Calculated properties

compound  space group  functional  remark  E_form [eV atom⁻¹]
Mg-Ni-Sn compound Mg₂Ni₂Sn  P4/mbm  r²SCAN  doubtful: it includes the strain energy of another functional's geometry  -0.1
Ti₄Al₂CN  P3̄m1  GGA-PBEsol  -  -1.0
Fe5Co4Ni  Cmmm  GGA-PBEsol  -  0.0
BiVTe4  P-6m2  DFT-LDA  doubtful: it includes the strain energy of another functional's geometry  0.0